{"formula": "intact Si–O bond close to the SiO2/polar-face 4H-SiC interface", "case": "1.7 Å into the amorphous SiO2 from interface 1, the Si face, (0001), of 4H-SiC against SiO2, total charge 0, reaction: among the atoms of Si-O + HF, a step that breaks F-H and forms Si-F and O-H", "xc": "HSE06 hybrid DFT", "remark": "one path at one site in one model; not checked against measurements", "relative energy of the initial state (zero: separated neutral site and HF gas molecule) [eV]": 0.57, "energy change from the isolated neutral site and gaseous HF to the final state [eV]": 1.48}